DFT results

Compound & System & Functional & Remark & Result \\
\hline
gas-phase reaction Zr(SiH3)(OMe)3 → Zr(SiH3)(OMe)2 + OMe & - & ωB97M-V//PBE0-D3(BJ) & not checked against measurements & bond dissociation enthalpy at 298 K 493.6 kJ mol⁻¹; Gibbs free energy of reaction at 298 K and 1 bar 443 kJ mol⁻¹; Gibbs free energy of reaction at 500 K and 1 bar 405 kJ mol⁻¹; Gibbs free energy of reaction at 700 K and 1 bar 368 kJ mol⁻¹ \\
gas-phase reaction Ti(C5Me5)(NH2)3 → Ti(C5Me5)(NH2)2 + NH2 & - & CCSD(T)//PBE0-D3(BJ) & not checked against measurements & bond dissociation enthalpy at 298 K 333.2 kJ mol⁻¹ \\
gas-phase reaction TiCl4(AsH3) → TiCl4 + AsH3 & - & PBE0-D3(BJ) & not checked against measurements & bond dissociation enthalpy at 298 K 11.1 kJ mol⁻¹; reaction entropy at a temperature of 298 K and a pressure of 1 bar 133 J/(mol K) \\
the gas-phase reaction HfCl3(NHEt) → HfCl3 + NHEt & - & CCSD(T)//PBE0-D3(BJ) & not checked against measurements & bond dissociation enthalpy at 298 K 429.8 kJ mol⁻¹ \\
the gas-phase reaction AlCl2(OCH2CF3) → AlCl2 + OCH2CF3 & - & ωB97M(2)//PBE0-D3(BJ) & not checked against measurements & bond dissociation enthalpy at 298 K 490.3 kJ mol⁻¹ \\
gas-phase reaction Ge(OiPr)4 → Ge(OiPr)3 + OiPr & - & ωB97M-V//PBE0-D3(BJ) & not checked against measurements & bond dissociation enthalpy at 298 K 391.3 kJ mol⁻¹; Gibbs free energy of reaction at 298 K and 1 bar 327 kJ mol⁻¹; Gibbs free energy of reaction at 500 K and 1 bar 281 kJ mol⁻¹; Gibbs free energy of reaction at 700 K and 1 bar 235 kJ mol⁻¹ \\
gas-phase reaction In(NMe2)2(OH) → In(NMe2)(OH) + NMe2 & - & CCSD(T)//PBE0-D3(BJ) & not checked against measurements; the program warned about an electronic state & bond dissociation enthalpy at 298 K 232.4 kJ mol⁻¹ \\
gas-phase reaction BaCl2 → BaCl + Cl & - & r2SCAN-D4//PBE0-D3(BJ) & not checked against measurements & bond dissociation enthalpy at 298 K 491.7 kJ mol⁻¹ \\
gas-phase reaction W(NtBu)2(OMe)2 → W(NtBu)2(OMe) + OMe & - & r2SCAN-D4//PBE0-D3(BJ) & not checked against measurements & bond dissociation enthalpy at 298 K 407.2 kJ mol⁻¹ \\
gas-phase reaction CuCp(NH3) → CuCp + NH3 & - & PBE0-D3(BJ) & this method missed its lab check & bond dissociation enthalpy at 298 K 143.0 kJ mol⁻¹; reaction entropy at a temperature of 298 K and a pressure of 1 bar 101 J/(mol K) \\
the gas-phase reaction InCl3(NH3) → InCl3 + NH3 & - & CCSD(T)//PBE0-D3(BJ) & - & bond dissociation enthalpy at 298 K 119.5 kJ mol⁻¹ \\
gas-phase reaction AsH2(OSiMe3) → AsH2 + OSiMe3 & - & CCSD(T)//PBE0-D3(BJ) & not checked against measurements & bond dissociation enthalpy at 298 K 336.8 kJ mol⁻¹ \\
gas-phase reaction MgCp2(OMe2) → MgCp2 + Me2O & - & r2SCAN-D4//PBE0-D3(BJ) & not checked against measurements & bond dissociation enthalpy at 298 K 18.7 kJ mol⁻¹ \\
gas-phase reaction V(NtBu)(OMe)3 → V(NtBu)(OMe)2 + OMe & - & PBE0-D3(BJ) & not checked against measurements & bond dissociation enthalpy at 298 K 328.7 kJ mol⁻¹; reaction entropy at a temperature of 298 K and a pressure of 1 bar 173 J/(mol K) \\
the gas-phase reaction GaMe2(SMe) → GaMe2 + SMe & - & ωB97M-V//PBE0-D3(BJ) & not checked against measurements & bond dissociation enthalpy at 298 K 345.8 kJ mol⁻¹; Gibbs free energy of reaction at 298 K and 1 bar 298 kJ mol⁻¹; Gibbs free energy of reaction at 500 K and 1 bar 263 kJ mol⁻¹; Gibbs free energy of reaction at 700 K and 1 bar 229 kJ mol⁻¹ \\
the gas-phase reaction Se(OtBu)2 → Se(OtBu) + OtBu & - & PBE0-D3(BJ) & not checked against measurements & bond dissociation enthalpy at 298 K 233.3 kJ mol⁻¹; reaction entropy at a temperature of 298 K and a pressure of 1 bar 200 J/(mol K) \\
gas-phase reaction Sr(acac)2 → Sr(acac) + acac & acac: acetylacetonato & r2SCAN-D4//PBE0-D3(BJ) & not checked against measurements & bond dissociation enthalpy at 298 K 479.6 kJ mol⁻¹ \\
gas-phase reaction MoOF3 → MoF3 + O & - & ωB97M(2)//PBE0-D3(BJ) & not checked against measurements & bond dissociation enthalpy at 298 K 601.9 kJ mol⁻¹ \\
gas-phase reaction AlMe2Cl(OH2) → AlMe2Cl + H2O & - & CCSD(T)//PBE0-D3(BJ) & - & bond dissociation enthalpy at 298 K 80.0 kJ mol⁻¹ \\
gas-phase reaction Zr(OMe)3(OSiMe3) → Zr(OMe)3 + OSiMe3 & - & PBE0-D3(BJ) & not checked against measurements & bond dissociation enthalpy at 298 K 529.4 kJ mol⁻¹; reaction entropy at a temperature of 298 K and a pressure of 1 bar 194 J/(mol K) \\
gas-phase reaction WO2(OH)2 → WO2(OH) + OH & - & ωB97M(2)//PBE0-D3(BJ) & not checked against measurements & bond dissociation enthalpy at 298 K 493.0 kJ mol⁻¹ \\
gas-phase reaction TaMe → Ta + Me & - & r2SCAN-D4//PBE0-D3(BJ) & spin-orbit coupling is treated only roughly & bond dissociation enthalpy at 298 K 220.0 kJ mol⁻¹ \\
the gas-phase reaction Si(NMe2)3(OSiH3) → Si(NMe2)3 + OSiH3 & - & r2SCAN-D4//PBE0-D3(BJ) & not checked against measurements & bond dissociation enthalpy at 298 K 548.1 kJ mol⁻¹ \\
gas-phase reaction ReI5 → ReI4 + I & - & PBE0-D3(BJ) & a ground state's spin is unsure & bond dissociation enthalpy at 298 K 138.2 kJ mol⁻¹; reaction entropy at a temperature of 298 K and a pressure of 1 bar 147 J/(mol K) \\
gas-phase reaction YCp3(thf) → YCp3 + THF & thf: tetrahydrofuran & ωB97M(2)//PBE0-D3(BJ) & not checked against measurements & bond dissociation enthalpy at 298 K 67.5 kJ mol⁻¹ \\
gas-phase reaction B(NMe2)(OH)2 → B(OH)2 + NMe2 & - & PBE0-D3(BJ) & not checked against measurements & bond dissociation enthalpy at 298 K 469.0 kJ mol⁻¹; reaction entropy at a temperature of 298 K and a pressure of 1 bar 182 J/(mol K) \\
gas-phase reaction Hf(iPr)(OMe)3 → Hf(OMe)3 + iPr & - & ωB97M-V//PBE0-D3(BJ) & not checked against measurements & bond dissociation enthalpy at 298 K 282.9 kJ mol⁻¹; Gibbs free energy of reaction at 298 K and 1 bar 219 kJ mol⁻¹; Gibbs free energy of reaction at 500 K and 1 bar 174 kJ mol⁻¹; Gibbs free energy of reaction at 700 K and 1 bar 129 kJ mol⁻¹ \\
gas-phase reaction NH2Cl → NHCl + H & - & ωB97M(2)//PBE0-D3(BJ) & not checked against measurements & bond dissociation enthalpy at 298 K 384.4 kJ mol⁻¹ \\
gas-phase reaction Ca(iPr-fmd)2 → Ca(iPr-fmd) + iPr-fmd & iPr-fmd: N,N'-diisopropylformamidinato & PBE0-D3(BJ) & not checked against measurements & bond dissociation enthalpy at 298 K 427.8 kJ mol⁻¹; reaction entropy at a temperature of 298 K and a pressure of 1 bar 204 J/(mol K) \\
the gas-phase reaction SiEt → Si + Et & - & r2SCAN-D4//PBE0-D3(BJ) & - & bond dissociation enthalpy at 298 K 258.6 kJ mol⁻¹ \\
the gas-phase reaction GeMe3(nBu) → GeMe3 + nBu & - & PBE0-D3(BJ) & - & bond dissociation enthalpy at 298 K 311.8 kJ mol⁻¹; reaction entropy at a temperature of 298 K and a pressure of 1 bar 194 J/(mol K) \\
gas-phase reaction ScCp2H → ScCp2 + H & - & PBE0-D3(BJ) & not checked against measurements & bond dissociation enthalpy at 298 K 270.0 kJ mol⁻¹; reaction entropy at a temperature of 298 K and a pressure of 1 bar 122 J/(mol K) \\